Calculated properties

ordered ZnTe0.5S0.5 (010) surface in Cm by r2SCAN+rVV10 -> surface energy 0.46 J/m²
CePt2Au3 (112) surface in Imm2 by r2SCAN meta-GGA -> surface energy 1.29 J/m²
CuAl2-type AgIn2 (110) surface by r2SCAN meta-GGA -> surface energy 0.55 J/m²
CdAlSbS (110) surface in Pna21 by r2SCAN meta-GGA -> surface energy 0.50 J/m²
WMnB2 (015) surface in Amm2 by r2SCAN meta-GGA -> surface energy 3.26 J/m²
ThPt2Al2 (103) surface in P4/nmm by r2SCAN meta-GGA -> surface energy 1.49 J/m²
NaInSe2 in R-3m, (10-14) surface by r2SCAN meta-GGA -> surface energy 0.27 J/m²
Y2Ru2O7 in Fd-3m, (211) surface by r2SCAN meta-GGA -> surface energy 1.81 J/m²
ordered Sn0.25Ge0.5Si0.25 (114) surface in I-42d by r2SCAN meta-GGA (remark: may be polar) -> surface energy 1.05 J/m²
Ti5N2 (510) surface in C2/c by r2SCAN+rVV10 -> surface energy 2.53 J/m²
Pd4S in P-421c, (110) surface by RPBE -> surface energy 0.82 J/m²
HgBiAs in P3m1, (11-20) surface by r2SCAN+rVV10 -> surface energy 0.48 J/m²
MoGa15Ge4Sb8Te4 (011) surface in P1 by r2SCAN+rVV10 (remark: may be polar) -> surface energy 0.74 J/m²
Hf2ZrO (30-1) surface in Cc by r2SCAN+rVV10 -> surface energy 2.32 J/m²
RbCu2TaTe4 (010) surface in Ama2 by r2SCAN+rVV10 -> surface energy 0.21 J/m²
Hf6NiSb2 in P-62m, (21-30) surface, no spin by r2SCAN meta-GGA -> surface energy 1.83 J/m²